Calculated properties

Task: estimate the LAK with a full core hole on r2SCAN geometries result for an O atom (neighbours Ga at 1.81 Å (which has 4 O), Zn at 1.93 Å (4 O), Zn at 1.96 Å (4 O)) in non-crystalline Ga-Zn oxide of metal composition Ga:Zn = 1:5 (quenched sample no. 4, free of defects, convolved with a 1 eV broadening function, energies calibrated on the observed peak of ZnO) (remark: not checked against measurements; a learned potential made the glass).
Answer: O K-edge σ_abs at peak 1 of 3 0.98 Mb, oxygen K-edge photoabsorption cross section at peak 2 of 3 0.90 Mb and O K-edge XANES peak cross-section (peak 3 of 3) 0.43 Mb

Task: estimate the G0W0@ωB97X-D3(BJ)//ωB97X-D3(BJ) result for gaseous BCpMe2 (name: (cyclopentadienyl)dimethylborane).
Answer: ionization energy of occupied level 13, counted from the highest, degenerate levels grouped 17.9 eV

Task: estimate the CCSD(T)//ωB97X-D3(BJ) result for Ti(CH3)Cl3 + (CH3)2NNH2 → Ti(CH3N(CH3)NH)Cl3 + CH4 (protonolysis, gas phase) (remark: the same calculation in ωB97M-V missed its lab check on transition metals' reaction enthalpies).
Answer: ΔrH(298 K) -174.6 kJ/mol

Task: estimate the LAK on r2SCAN geometries result for an O atom (bonded to 1 In and 3 Zn; 3.13 Å from the defect) at an O vacancy (charge 0; the missing O was bonded to 1 In and 2 Zn; nearest metals Zn at 1.6 Å, Zn at 1.6 Å, In at 1.9 Å, Zn at 3.3 Å and Zn at 3.4 Å) in amorphous In-Zn oxide (In:Zn = 1:2) (remark: such values missed their lab check; a learned potential made the glass; the sign means little, as η is near 1).
Answer: ¹⁷O quadrupole coupling constant (C_Q) -2.86 MHz

Task: estimate the r2SCAN + T-matrix and Boltzmann transport result for a Pd substitutional on C in 4H-SiC (space group P6_3mc, hexagonal) (polytype 4H, site C_h, charge state 0, N_def = 1E20 cm^-3) (remark: this method missed its lab check).
Answer: average inverse relaxation time for phonon-defect scattering at 2 THz 2.1 ns⁻¹, average inverse relaxation time for phonon-defect scattering at 3 THz 59 ns⁻¹, average inverse relaxation time for phonon-defect scattering at 4 THz 330 ns⁻¹, average inverse relaxation time for phonon-defect scattering at 6 THz 80 ns⁻¹, average inverse relaxation time for phonon-defect scattering at 8 THz 120 ns⁻¹ and average inverse relaxation time for phonon-defect scattering at 12 THz 130 ns⁻¹

Q: What does r2SCAN+rVV10 give for the band of the bend of IrH bonded to 9 Ir (the lower in wavenumber of 2 such; one mode per cell) at the reacting site after the step Pt(MeCp)Me3 → C9H15Pt* + H* (Pt(MeCp)Me3 dissociates at a C-H bond of the ring's methyl) on Ir(111) + 1/4 ML O (fcc hollows, 2×2) (1.0 nm² supercell) (remark: not checked against measurements; the product may have lower forms)?
A: The IR intensity per cell from the dynamic dipole normal to the surface is 0.0 km/mol.

Task: estimate the collision theory for hard spheres 5 Å across result for the metathesis reaction NbHCl4 + AlH3 → NbH2Cl3 + AlH2Cl in the gas phase (remark: not checked against measurements; no saddle was found, and the real rate may be far lower).
Answer: upper bound on log10(k∞/cm³ molecule⁻¹ s⁻¹) at 100 °C -9.4, upper bound on log10(k∞/cm³ molecule⁻¹ s⁻¹) at 200 °C -9.3, upper bound on log10(k∞/cm³ molecule⁻¹ s⁻¹) at 300 °C -9.3 and upper bound on log10(k∞/cm³ molecule⁻¹ s⁻¹) at 400 °C -9.2

Q: What does r2SCAN+rVV10 give for the reaction ZnEt2 → ZnEt* + Et* (dissociative adsorption) on bare Ti(0001) surface (surface cell area 1.19 nm²) (remark: not checked against measurements; may bind too weakly, as it quenches the slab's magnetism in r2SCAN+rVV10; r2SCAN+rVV10's magnetism here may be an artefact)?
A: The adsorption energy before reaction, E(adsorbed) − E(separated) is -1.88 eV.

Q: What does DFT-HSE06 give for a Mn substitutional on Zr in monoclinic ZrO2 (space group P2_1/c, monoclinic) (charge +1, spin 2, about C1 symmetry, nucleus: O with 1 Mn at 1.83 Å and 2 Zr at 2.13 to 2.20 Å, 1.83 Å from the atom with the most spin)?
A: The smallest-magnitude principal value of the ¹⁷O hyperfine tensor is -2.65 MHz, the ¹⁷O principal hyperfine coupling constant (middle by magnitude) is 6.94 MHz, the principal component of A(¹⁷O) with the largest absolute value is -13.4 MHz and the A_iso^core(¹⁷O) is 3.21 MHz.

Q: What does DFT-HSE06 give for Bi on Ge's site next to P on Ge's site in diamond-cubic Ge (space group Fd-3m) (at the measured lattice, charge +1, spin 1/2, about Cs symmetry, nucleus: Ge with 4 Ge at 2.44 to 2.45 Å, 10.46 Å from the atom with the most spin, mean of 2 alike) (remark: this charge is never the stable one; the isotropic part lacks core polarization)?
A: The isotropic ⁷³Ge hyperfine constant is -9.97 MHz and the ⁷³Ge axial hyperfine parameter b (defined by A∥ = a + 2b) is -0.39 MHz.

Task: estimate the DFT-PBEsol result for PtSi (space group Pnma, orthorhombic) (MnP-type, b < a < c, (010)[001] shear, all other stress components relaxed) (remark: not checked against measurements; in r2SCAN the structure is unstable, or nearly so, even before it's strained; earlier instabilities weren't tested).
Answer: engineering shear strain at peak shear stress 16.2 %

Task: estimate the transition-state theory on RPBE with r2SCAN+rVV10's prefactor result for a single Zn adatom at a close-packed step of Cu(100) (remark: the same calculation in r2SCAN+rVV10 missed its lab check on barriers).
Answer: hopping rate per path for step descent at 25 °C 1e+08 s⁻¹, hopping rate per path for step descent at 100 °C 9e+08 s⁻¹, hopping rate per path for step descent at 250 °C 1.1e+10 s⁻¹ and hopping rate per path for step descent at 400 °C 4.1e+10 s⁻¹

Task: estimate the DFT-r2SCAN result for an In atom (with a share of the trapped electrons; neighbours O at 2.16, 2.23, 2.25, 2.37 and 2.56 Å; nearest metal Zn at 2.91 Å; 3.02 Å from the defect) at interstitial H (charge -1; as a hydroxyl; nearest metals In at 2.4 Å, In at 2.5 Å, Zn at 2.6 Å, Zn at 2.8 Å and In at 3.0 Å) in non-crystalline In-Zn oxide of metal composition In:Zn = 1:3 (remark: such values missed their lab check, which had only other elements; a learned potential made the glass; it may ionize in a larger cell; metals trap two of the electrons, and in HSE06 such forms are almost never as stable as charge +1).
Answer: ¹¹⁵In C_Q 121 MHz and quadrupolar asymmetry 0.37

Task: estimate the DFT-r2SCAN result for a Ga atom (with a share of the trapped electrons; neighbours O at 1.84, 1.94 and 1.95 Å; nearest metal Ga at 2.56 Å; 1.67 Å from the defect) at an O vacancy (charge 0; the missing O was bonded to 2 In and 2 Ga; nearest metals Ga at 1.5 Å, Ga at 1.7 Å, In at 2.5 Å, In at 2.7 Å and In at 3.6 Å) in amorphous In-Ga oxide (In:Ga = 3:1) (remark: a learned potential made the glass).
Answer: change in atomic-sphere s occupancy Δns (same atom, with the defect minus without) 0.10

Task: estimate the DFT-r2SCAN result for Ru (space group P6_3/mmc, hexagonal) (under (0001)[2-1-10] shear, all other stress components relaxed).
Answer: E_strain at shear strain γ = 1.4% 1.6 meV per atom, E_strain at shear strain γ = 3.5% 10.2 meV per atom and E_strain at shear strain γ = 7% 39.6 meV per atom

Task: estimate the DD-RSH-CAM result for Rh on Al's site in luzonite Ga3AlAs4 (space group P-43m) (an ordered alloy) (remark: less sure for a partly filled d or f shell; a lower state may be missing; a charge may not be stable).
Answer: ε(0/+1) − Ev 0.55 eV, Ec − ε(0/+1) 1.34 eV, ε(−1/0) − Ev 0.60 eV and Ec − ε(−1/0) 1.29 eV